DFT-r2SCAN run on amorphous phase of In-Ga-Zn-O with 2:3:1 cation stoichiometry, In atom (bonded to 5 O; 2.53 Å from the defect) at an O vacancy (charge +2; the missing O was bonded to 2 Ga and 1 Zn; nearest metals Zn at 2.2 Å, In at 2.5 Å, Ga at 2.7 Å, Ga at 3.0 Å and Zn at 3.2 Å) (remark: not checked against measurements; a learned potential made the glass; without the cell's charged background, about 0.2 eV higher per unit of positive charge; with the core hole its sign may differ) finished: initial-state In 1s binding-energy shift (relative to its element's mean in the defect-free film) = 0.06 eV, initial-state In 1s binding-energy shift (relative to the same atom without the defect) = -0.16 eV
RPBE//r2SCAN+rVV10 run on clean amorphous InGaZnO4 surface, etch step *GaCl + *O + HCl(g) → *GaCl-Cl + *O-H (HCl splitting its H-Cl bond; once the site has reacted with 1 HCl), initial-state d(Ga–O) = 1.82, 1.85, 1.87 Å, d(Ga–Cl) = 2.14 Å, 1.16 nm² surface cell (remark: not checked against measurements; one patch of a glass that a learned potential made) finished: adsorption energy before reaction (negative if bound) = -0.25 eV
DFT-r2SCAN run on interstitial C at the coincidence interface of C54 TiSi2(001) with N-terminated wurtzite AlN(000-1), one solute per 0.79 nm² of interface, 4:9 surface-cell match, rotation angle 0.1°, AlN under 2.5% and 1.9% in-plane strain, a shortest, c longest (remark: this method missed its lab check; an idealized interface, with no sites tried inside the AlN; the fracture surfaces are metastable; the conductor would break within itself first) finished: Rice-Wang change in the work of separation per solute atom (negative if embrittling) (solute on the TiSi2 fracture surface) = -0.02 eV, change in the work of separation per area (solute on the TiSi2 fracture surface) = 0.00 J/m²
DFT-r2SCAN run on In-Ga-O in the amorphous phase (In:Ga at. ratio 2:1), O atom (of a hydroxyl; neighbours Ga at 1.92 Å (which has 4 O), Ga at 2.17 Å (5 O), In at 2.37 Å (6 O); H at 0.994 Å; 0.99 Å from the defect) at interstitial H (charge +1; as a hydroxyl; nearest metals Ga at 2.2 Å, Ga at 2.5 Å, In at 2.7 Å, In at 2.8 Å and Ga at 2.8 Å) (remark: not checked against measurements; a learned potential made the glass; without the cell's charged background, about 0.2 eV higher per unit of positive charge; with the core hole its sign may differ) finished: initial-state O 1s binding-energy shift (relative to its element's mean in the defect-free film) = 0.97 eV, initial-state O 1s binding-energy shift (relative to the same atom without the defect) = 1.48 eV
PBEsol ΔSCF on r2SCAN+rVV10 geometries run on bare W(110), C atom (bonded to 2 C and F, and to W of the surface; one of 2 alike) of intact adsorbed hexafluorobutadiene, coverage 0.88 per nm² (remark: its lab check passed, but had no case like this; at best metastable, as a reacted form is lower) finished: core-level C 1s binding energy (from the Fermi level, calibrated to one measured line) = 286.01 eV
r2SCAN+rVV10 run on AlN(10-10), with one OH on each top Al and one H on each top N, band of the N-H stretch of hydrogen-bonded NH bonded to three Al (one mode per cell) at the reacting site after the step O-H* + HfCl4 → O-HfCl3* + HCl, 0.9 nm² cell (remark: the product may have lower forms; rough for a hydrogen-bonded group) finished: anharmonic wavenumber (Morse estimate) = 3107 cm-1
B2GP-PLYP-D3(BJ)//ωB97X-D3(BJ) run on gas-phase dissociative ionization e⁻ + Hf(OMe)3(OSiMe3) → Hf(OMe)3 + OSiMe3⁺ (rearranged) + 2 e⁻ (remark: not checked against measurements) finished: thermochemical threshold energy at 0 K = 12.01 eV
PBEsol on r2SCAN geometries run on hexagonal WC (space group P-6m2), vanadium dopant on a W site (remark: not checked against measurements) finished: solution energy (against bulk V and bulk W) = 0.13 eV
harmonic transition-state theory on RPBE//rev-vdW-DF2 run on the reaction BH3* → BH2* + H* on Mo(321) precovered with 6.3 I per nm², 1.11 nm² cell finished: log10 of the forward rate constant in s⁻¹ (200 °C) = 9.1, log10 of the forward rate constant in s⁻¹ (300 °C) = 9.9, log10 of the forward rate constant in s⁻¹ (400 °C) = 10.4, log10 of the backward rate constant in s⁻¹ (300 °C, per site at unit coverages) = 6.2
HSE06 on r2SCAN geometries run on Ga-Zn-O in the amorphous phase (Ga:Zn at. ratio 5:1), Zn atom (bonded to 5 O; to 6 O without the defect; 3.84 Å from the defect) at interstitial H (charge +1; as a hydroxyl; nearest metals Ga at 2.3 Å, Ga at 2.8 Å, Ga at 2.9 Å, Zn at 2.9 Å and Ga at 3.1 Å) (remark: such values missed their lab check; a learned potential made the glass) finished: quadrupole coupling C_Q of ⁶⁷Zn = 11.5 MHz
r2SCAN+rVV10 run on amorphous Ta2O5, reaction Ta-O + HCl → Ta-Cl + H-O of one molecule with one Ta-O bond, at one 1.92 Å bond picked for a low product, with the attacked Ta bonded to 5 O, and the leaving O to 2 Ta at an angle of 132° to the bond (remark: this method missed its lab check on reaction energies; a learned potential made the glass; other bonds change too; the search is unsure in glasses with a metal; the molecule splits at another bond first; the attacked bond doesn't fully break) finished: reaction energy (from the free gas and the empty glass, negative if favourable) = -1.11 eV
PBEsol ΔSCF on r2SCAN+rVV10 geometries run on hydroxylated (1-102)-oriented α-Al2O3 slab with 4.1 singly coordinated and 4.1 bridging OH groups per nm², C atom (in C2H6Al; bonded to 3 H and Al, and to Al of the surface) of reacted AlMe3 (split into C2H6Al (on Al and O) and CH3 (on Al)), at a coverage of 0.82/nm² (remark: its lab check passed, but had no case like this; other products may be lower) finished: core-level C 1s binding energy (from the vacuum level of the adsorbate-free surface, calibrated to one measured line) = 288.83 eV
HISS run on O vacancy with extra S near the As-terminated In0.5Ga0.5As(001)/Al2O3 interface, a-Al2O3, 1.0 Å from interface 1 = upper As-terminated In0.5Ga0.5As(001) surface in contact with Al2O3 (remark: one site in one model; includes a wider rearrangement of the stack; not checked against measurements) finished: binding energy (positive if bound) relative to a free S atom (charge 0 before and after) = 4.12 eV, binding energy (positive if bound) relative to a free S atom (Fermi level at the VBM of In0.5Ga0.5As) = 4.12 eV, binding energy (positive if bound) relative to a free S atom (Fermi level at mid-gap of In0.5Ga0.5As) = 4.12 eV, binding energy (positive if bound) relative to a free S atom (Fermi level at the CBM of In0.5Ga0.5As) = 4.12 eV
DFT-HSE06 run on sinoite (Si2N2O), Bi dopant on a Si site, spin-polarized, total moment 1 μB at charge state 0 and 0 μB at charge state -1 finished: mass-weighted displacement ΔQ between the charge states (0/-1) = 4.98 amu^½ Å, largest displacement of an atom between the charge states (0/-1) = 0.53 Å
DFT-r2SCAN run on about 10 Å of melt-quenched Ta2N sandwiched between fcc Rh(111) contacts, mean of 3 small samples, listed from the bottom up, close-packed rows parallel, the two leads aligned (remark: this method missed its lab check; a learned potential made the glass; the film has at least partly crystallized; it has moments that may be an artifact) finished: rigid work of separation (at the weakest rigid cut) = 3.45 J/m², relaxed work of separation (at the weakest rigid cut) = 3.07 J/m²
transition-state theory on r2SCAN+rVV10 run on single Co adatom on Cu(1 ML, pseudomorphic)/Pt(111) (remark: not checked against measurements; it's partly embedded in the top layer; the added element's arrangement is assumed; the prefactor is assumed, and may be tenfold off; only a scale, as the barrier is under 3 kT) finished: rate per path of exchange with a surface atom (250 °C) = 2.4e+11 s⁻¹, rate per path of exchange with a surface atom (400 °C) = 4.6e+11 s⁻¹
DFT (LDA) run on perovskite BaTiO3 with 1 K for Ba and 1 Nb for Ti in 8 formula units, one quasi-random cell, stress-free, space group Cm, pseudocubic axes a ≤ b ≤ c (remark: the same calculation in PBEsol on the r2SCAN+rVV10 structure missed its lab check) finished: optical permittivity along a = 6.16, optical permittivity along b = 6.18, optical permittivity along c = 6.18
DFT-PBEsol run on Ru diffusion along the Rh(111)/O-terminated α-quartz SiO2(0001) coincidence interface, periodic interface cell with 13:4 surface cells, 13.9° between the lattices, SiO2 strain -1.5% × -1.5% (remark: the same calculation in r2SCAN missed its lab check; an idealized interface) finished: activation energy including any defect formation (along [-101]) = 3.05 eV, activation energy including any defect formation (along [1-21]) = 3.05 eV
DFT-r2SCAN run on c-Si, Ni interstitial paired with a substitutional In impurity, total magnetization (μB): 1 for q = 0, 0 for q = -1, metastable minimum for q = -1 (remark: such energies were too low in their lab check) finished: vertical emission energy if radiative (electron capture at charge 0) = 0.20 eV, vertical photoionization energy (electron release from charge -1) = 0.35 eV, vertical emission energy if radiative (hole capture at charge -1) = 0.42 eV, vertical photoionization energy (hole release from charge 0) = 0.57 eV
r2SCAN+rVV10 run on amorphous SiO2 surface with 4.1 OH groups per nm², band of the bend of OH bonded to Si (the highest in wavenumber of 3 such; one mode per cell) at the reacting site before the step O-H* + SiMe3(NMe2) → O-SiMe2(NMe2)* + CH4, simulation cell of 1.5 nm² (remark: not checked against measurements; one small patch, and a learned potential made the glass) finished: infrared intensity (per cell, field normal to the surface) = 29 km/mol
rev-vdW-DF2 run on SiH2I2 adsorbed on the clean Pd(111) surface, coverage 0.95 per nm², reacted: split into SiH (on Pd), H (on Pd) and 2 × I (on Pd), 1 Si-H and 2 I-Si bonds opened finished: shortest bond from adsorbate Si to surface Pd = 2.25 Å
RPBE//rev-vdW-DF2 run on reaction chd* → cyclo[CH2CHCHCHCHCH]* + H* on Rh(111) precovered with 1.9 (Cp) per nm², 1.57 nm² cell, chd: 1,3-cyclohexadiene (remark: any barrier to entering the layer is left out) finished: energy of the transition state relative to the gas-phase reactant = 0.32 eV
optB88-vdW on rev-vdW-DF2 geometries run on clean ZrN(100) surface, ordered monolayer of the amine C12H27N (R-NH2 → RNH2*, R = dodecyl), 3.82 molecules/nm², 2 per cell (remark: not checked against measurements) finished: reaction energy per molecule (from the uncoated surface and the gas, negative if favourable) = -2.35 eV
optB88-vdW//rev-vdW-DF2 run on Co(acac)3 adsorbed on Si-terminated CoSi2(111) precovered with 4.0 CH3 per nm², 1.49 nm² cell, acac: acetylacetonate (remark: the same calculation in rev-vdW-DF2 missed its lab check on clean surfaces) finished: adsorption energy (negative if bound) = -1.07 eV